First-principles data

| Crystal | Symmetry | System | Functional | Remark | CQ(¹⁷O) [MHz] | Integrated spin magnetization in the atom's Voronoi volume [electrons] |
|---|---|---|---|---|---|---|
| monoclinic HfO2 | - | boron interstitial, charge 0, spin 1/2, about C1 symmetry, nucleus: O with 3 Hf at 2.01 to 2.11 Å, 2.63 Å from the atom with the most spin | r2SCAN on HSE06 geometries | this charge is never the stable one | 0.70 | 0.025 |
| alpha-quartz SiO2 | P3221 | C on O's site next to Ge on Si's site, charge 0, spin 1, about C1 symmetry, nucleus: O with 2 Si at 1.61 to 1.62 Å, 2.78 Å from the atom with the most spin | r2SCAN on HSE06 geometries | - | -4.92 | 0.033 |